First-principles data

r²SCAN gives a Zn atom (bonded to 4 O; 3.21 Å from the defect) at an O vacancy holding one H (charge -1; as H on metal; the missing O was bonded to 1 Ga and 2 Zn; nearest metals Ga at 1.7 Å, Zn at 1.9 Å, Zn at 2.1 Å, Ga at 3.2 Å and Ga at 3.6 Å) in glassy InGaZnO₄ (remark: such values missed their lab check; a learned potential made the glass; it may ionize in a larger cell; metals trap two of the electrons, and in HSE06 such forms are almost never as stable as charge +1) a C_Q(⁶⁷Zn) of -18.5 MHz and an asymmetry parameter η of the electric field gradient tensor of 0.77.